First-principles data

* InGaZnO₄ (amorphous), O atom (bonded to 2 In, 1 Ga and 1 Zn; 2.61 Å from the defect) at an O vacancy holding one H (charge +1; as H on metal; the missing O was bonded to 1 In, 2 Ga and 1 Zn; nearest metals Ga at 1.9 Å, Zn at 2.1 Å, In at 2.3 Å, Ga at 2.5 Å and Ga at 2.9 Å): DFT-r2SCAN (remark: not checked against measurements; a learned potential made the glass; without the cell's charged background, about 0.2 eV higher per unit of positive charge; with the core hole its sign may differ) initial-state O 1s core-level shift (CLS) from the mean O binding energy in the defect-free film 0.20 eV, initial-state O 1s core-level binding energy shift relative to the same atom in the defect-free structure 0.39 eV